| Formula | Space group | Theory | Remark | Result |
|---|---|---|---|---|
| tetragonal PZT 25/75 | No. 107 | r2SCAN+SOC | - | SOC-induced valence-band spin splitting 9 meV; CB spin splitting 0.00 meV |
| monoclinic La<sub>8</sub>Ag<sub>2</sub>Al | No. 12 | r²SCAN | - | shortest La–Ag distance 2.99 angstrom; shortest La–Al distance 3.26 angstrom |
| orthorhombic NpTeCl | No. 59 | r2SCAN+rVV10 | - | hole density-of-states effective mass 3.0 mₑ; VB effective density of states at 300 K 1.3e+20 cm⁻³; energy separation to the next valence band of the same spin 0.28 eV |
| rhombohedral SrPdCu<sub>2</sub>Ga<sub>4</sub> | No. 166 | r²SCAN | - | absorptive part of the interband relative permittivity at 3 eV 11; absorptive part of the interband relative permittivity at 5 eV 6.9 |
| rhombohedral Ir<sub>2</sub>Pt<sub>3</sub> | No. 166 | r²SCAN | - | electronic density of states N(E<sub>F</sub>) with SO coupling 1.24 per eV per atom; atomisation energy per atom including spin-orbit effects 5.63 eV per atom |
| orthorhombic CuCoGaO<sub>4</sub> | No. 74 | r2SCAN+U | - | largest sphere-integrated spin magnetisation 2.48 μ_B; energy difference E<sub>non</sub>-AM − E<sub>AM</sub> between the most stable non-altermagnetic and altermagnetic orders -46 meV per magnetic atom |
| tetragonal Li<sub>2</sub>Ti<sub>2</sub>CoRhSi<sub>2</sub> | No. 115 | HSE | - | theoretical minimum direct band gap 2.07 eV; theoretical band gap in the presence of spin-orbit coupling 1.62 eV |
| RhPdCuIn | F-43m | r²SCAN | metallic, and in good metals electrons carry most of the heat | Pugh's ductility index (B/G) 2.92; longitudinal wave velocity 4.81 km s⁻¹; transverse acoustic velocity 2.33 km s⁻¹; average elastic wave velocity v<sub>m</sub> 2.62 km s⁻¹; Debye temperature (Θ<sub>D</sub>) 317 K; minimum lattice thermal conductivity 0.87 W m⁻¹ K⁻¹ |
| tetragonal SrNiRuP<sub>2</sub> | No. 119 | r²SCAN | - | absorptive part of the interband relative permittivity at 3 eV 8.3; absorptive part of the interband relative permittivity at 5 eV 6.9 |
| triclinic Zr<sub>4</sub>O<sub>5</sub>N<sub>2</sub> | No. 1 | HSE | - | theoretical minimum direct band gap 3.97 eV; theoretical band gap in the presence of spin-orbit coupling 3.76 eV |
| monoclinic Ag<sub>5</sub>F<sub>2</sub> | No. 12 | r²SCAN | - | shortest Ag–F distance 2.24 angstrom; shortest Ag–Ag bond length 2.78 angstrom |
| Ba2NiPt6Si | R-3m | r²SCAN | - | formation enthalpy -0.69 eV per atom |